{"formula": "DyPt2Ge2", "sg": "#139", "xc": "r²SCAN", "field gradient Vzz (Ge) [×10²¹ V/m²]": 2.97, "field gradient's asymmetry (Ge)": 0.00, "quadrupole coupling size (Ge) [MHz]": 14.1, "highest NQR line (Ge) [MHz]": 2.34}